Computed values

r2SCAN gives Sr$_3$CaZn$_4$ in #123 a resistivity times mean free path along worst axis of 18.1 ×10⁻¹⁶ Ω m².
r²SCAN+rVV10 predicts that TlYSe$_2$ in #194 has an energy above hull of 0.0 meV/atom, a cohesive energy of 4.63 eV/atom, a density of 6.56 g/cm³ and a formation energy with spin-orbit coupling of -1.567 eV/atom. As measured, TlYSe2 (monoclinic) has a density of 6.34 g/cm³ (X-ray).
r²SCAN+rVV10 gives Rb$_3$Nd$_2$BiSe$_6$ in #12 a mean electron mass of 0.79 m_e.
r²SCAN with spin–orbit coupling gives LaYH2Cl4 in P-6m2 a valence spin splitting of 1 meV and a conduction spin splitting of 0.00 meV.
r2SCAN gives Ca$_4$ZnO$_5$ in #79 a mean Bader basin volume (Ca) of 11.3 Å³, a mean Bader basin volume (Zn) of 10.7 Å³ and a mean Bader basin volume (O) of 14.8 Å³.
r2SCAN gives HfMn$_2$Al$_{10}$ in #63 an energy of formation of -0.22 eV/atom.
r2SCAN predicts that V$_3$Cr$_2$Ga in #123 has a mean Bader charge (V) of 0.53 e, a mean Bader charge (Cr) of -0.39 e and a mean Bader charge (Ga) of -0.82 e.
r²SCAN with spin–orbit coupling gives C$_{18}$H$_{16}$ in #15 a valence spin splitting of 0.00 meV, a valence spin splitting coefficient α of 0.00 eV Å, a conduction spin splitting of 0.00 meV and a conduction spin splitting coefficient α of 0.00 eV Å.
r2SCAN predicts that SrMgPdAg in #160 has an absorption of a small sphere in water (400 to 700 nm) of 38 μm²/μm³ and an absorption of a small sphere in water (700 to 1350 nm) of 6.3 μm²/μm³.
r2SCAN predicts that HfRhCuZn in #119 has an absorption of a small sphere in water (400 to 700 nm) of 12 μm²/μm³ and an absorption of a small sphere in water (700 to 1350 nm) of 4.5 μm²/μm³.
r²SCAN+rVV10 predicts that RbEuI$_3$ in #63 has a net moment of 1.40 μB/atom.
HSE06 gives CsHIF$_7$ in #2 a calculated band gap of 6.44 eV.